compound & space group & case & theory & remark & result \\
\hline
Li$_{4}$Bi$_{2}$O$_{5}$ (12$\bar{1}$) & P$\bar{1}$ & - & the study of adsorption in HSE06+D4 (starting from r2SCAN's structures) & - & adsorption energy of H by HSE06+D4 0.50 eV \\
ZrOsAs (101) & Pnma & - & the study of adsorption in HSE06+D4 (starting from r2SCAN's structures) & - & adsorption energy of H by HSE06+D4 -1.197 eV \\
CdAlSbS (11$\bar{2}$0) & R3m & - & the study of adsorption in HSE06+D4 (starting from r2SCAN's structures) & - & adsorption energy of H by HSE06+D4 0.47 eV \\
ordered Zr$_{0.75}$Ti$_{0.25}$As (10$\bar{1}$0) & P3m1 & - & the study of adsorption in HSE06+D4 (starting from r2SCAN's structures) & on one of two sides that nearly tie & adsorption energy of H by HSE06+D4 -0.90 eV; adsorption energy of OH by HSE06+D4 -2.06 eV; adsorption energy of H less that of OH by HSE06+D4 1.17 eV \\
Ti$_{2}$V$_{4}$O$_{9}$ (0001) & P$\bar{3}$c1 & - & the study of adsorption in HSE06+D4 (starting from r2SCAN+rVV10's structures) & - & adsorption energy of H by HSE06+D4 -0.29 eV \\
Na$_{4}$MnO$_{4}$ (011) & P$\bar{1}$ & - & the study of adsorption in HSE06+D4 (starting from r2SCAN's structures) & - & adsorption energy of H by HSE06+D4 -0.99 eV \\
GaTi$_{3}$N$_{2}$ (10$\bar{1}$0) & P6$_{3}$/mmc & - & the study of adsorption in HSE06+D4 (starting from r2SCAN's structures) & - & adsorption energy of H by HSE06+D4 -0.64 eV \\
La$_{2}$CSe (10$\bar{1}$4) & R$\bar{3}$m & slab: large & the study of adsorption in HSE06+D4 (starting from r2SCAN's structures) & at this coverage & adsorption energy of H by HSE06+D4 -1.18 eV \\
Ho$_{2}$Au$_{2}$In (201) & P4/mbm & - & the study of adsorption in HSE06+D4 (starting from r2SCAN's structures) & - & adsorption energy of H by HSE06+D4 -0.68 eV; adsorption energy of N by HSE06+D4 -0.97 eV; adsorption energy of H less that of N by HSE06+D4 0.29 eV \\
CaMo$_{5}$O$_{8}$ (011) & P2$_{1}$/c & - & the study of adsorption in HSE06+D4 (starting from r2SCAN's structures) & - & adsorption energy of H by HSE06+D4 -0.71 eV \\
Zr$_{4}$Rh$_{2}$N (111) & Fd$\bar{3}$m & - & the study of adsorption in HSE06+D4 (starting from r2SCAN's structures) & - & adsorption energy of H by HSE06+D4 -1.31 eV \\
LaNi$_{6}$Si$_{4}$ (20$\bar{2}$1) & P$\bar{6}$m2 & - & the study of adsorption in HSE06+D4 (starting from r2SCAN's structures) & - & adsorption energy of H by HSE06+D4 -0.93 eV; adsorption energy of CO by HSE06+D4 -2.11 eV; adsorption energy of H less that of CO by HSE06+D4 1.18 eV \\
rock-salt hafnium mononitride (100) & - & - & the study of adsorption in HSE06+D4 (starting from r2SCAN's structures) & - & adsorption energy of H by HSE06+D4 -0.71 eV; adsorption energy of Cl by HSE06+D4 -2.82 eV; adsorption energy of H less that of Cl by HSE06+D4 2.11 eV \\
BaNi$_{3}$As$_{2}$ (001) & C2/m & - & the study of adsorption in HSE06+D4 (starting from r2SCAN's structures) & - & adsorption energy of H by HSE06+D4 -0.32 eV \\
Zr$_{5}$BN$_{4}$ (10$\bar{1}$10) & R$\bar{3}$m & - & the study of adsorption in HSE06+D4 (starting from r2SCAN's structures) & - & adsorption energy of H by HSE06+D4 -0.82 eV \\
LiRh$_{3}$ (010) & Imm2 & - & the study of adsorption in HSE06+D4 (starting from r2SCAN's structures) & - & adsorption energy of H by HSE06+D4 -1.23 eV \\
Ca$_{3}$Au$_{4}$Ga$_{7}$ (123) & Immm & - & the study of adsorption in HSE06+D4 (starting from r2SCAN's structures) & - & adsorption energy of H by HSE06+D4 -0.253 eV; adsorption energy of CO by HSE06+D4 -0.52 eV; adsorption energy of H less that of CO by HSE06+D4 0.27 eV \\
ScHfN2 & R-3m & (10-14) surface & the study of adsorption in HSE06+D4 (starting from r2SCAN's structures) & - & adsorption energy of H by HSE06+D4 -0.27 eV; adsorption energy of Cl by HSE06+D4 -2.39 eV; adsorption energy of H less that of Cl by HSE06+D4 2.12 eV \\
HgZn$_{2}$Te$_{3}$ (010) & Cc & - & the study of adsorption in HSE06+D4 (starting from r2SCAN's structures) & - & adsorption energy of H by HSE06+D4 1.37 eV \\
LiLa2Ni4Ge3 & P-4m2 & (104) surface & the study of adsorption in HSE06+D4 (starting from r2SCAN's structures) & on one of two sides that nearly tie & adsorption energy of H by HSE06+D4 -1.07 eV; adsorption energy of CO by HSE06+D4 -2.27 eV; adsorption energy of H less that of CO by HSE06+D4 1.21 eV \\
Al$_{5}$Sb$_{3}$Te$_{3}$ (010) & Pmm2 & slab: large & the study of adsorption in HSE06+D4 (starting from r2SCAN+rVV10's structures) & at this coverage & adsorption energy of H by HSE06+D4 -0.57 eV \\
Ag$_{2}$CdSiSeS$_{3}$ (010) & Pmn2$_{1}$ & slab: large & the study of adsorption in HSE06+D4 (starting from r2SCAN's structures) & - & adsorption energy of H by HSE06+D4 1.55 eV \\
Ca$_{2}$NiGe$_{2}$ (20$\bar{1}$) & C2/m & - & the study of adsorption in HSE06+D4 (starting from r2SCAN's structures) & - & adsorption energy of H by HSE06+D4 -0.32 eV; adsorption energy of CO by HSE06+D4 -1.27 eV; adsorption energy of H less that of CO by HSE06+D4 0.95 eV \\
HfZr3O & Pm-3m & (100) surface & the study of adsorption in HSE06+D4 (starting from r2SCAN's structures) & - & adsorption energy of H by HSE06+D4 -1.02 eV \\
Ir$_{2}$NiSi (101) & I4/mcm & - & the study of adsorption in HSE06+D4 (starting from r2SCAN's structures) & - & adsorption energy of H by HSE06+D4 -0.78 eV; adsorption energy of CO by HSE06+D4 -2.59 eV; adsorption energy of H less that of CO by HSE06+D4 1.81 eV \\
Hf2TiN3 & I4/mmm & (110) surface & the study of adsorption in HSE06+D4 (starting from r2SCAN's structures) & - & adsorption energy of H by HSE06+D4 -0.547 eV \\
Nb$_{2}$AlC MAX phase (0001) & - & - & the study of adsorption in HSE06+D4 (starting from r2SCAN's structures) & - & adsorption energy of H by HSE06+D4 -1.55 eV \\
Zr$_{2}$S (100) & Pnnm & - & the study of adsorption in HSE06+D4 (starting from r2SCAN's structures) & - & adsorption energy of H by HSE06+D4 -1.57 eV \\
niobium monosulfide (NbS) & P$\bar{6}$m2 & (10$\bar{1}$0) face & the study of adsorption in HSE06+D4 (starting from r2SCAN's structures) & - & adsorption energy of H by HSE06+D4 -0.91 eV \\
Hf2CuAs & P21/m & (111) surface & the study of adsorption in HSE06+D4 (starting from r2SCAN's structures) & - & adsorption energy of H by HSE06+D4 -1.12 eV \\
AgSbTe (100) & C2/m & - & the study of adsorption in HSE06+D4 (starting from r2SCAN+rVV10's structures) & - & adsorption energy of H by HSE06+D4 0.74 eV \\
Li5GeAs3 & C2/c & (100) surface & the study of adsorption in HSE06+D4 (starting from r2SCAN's structures) & at this coverage & adsorption energy of H by HSE06+D4 -0.01 eV; adsorption energy of H less that of S by HSE06+D4 0.58 eV \\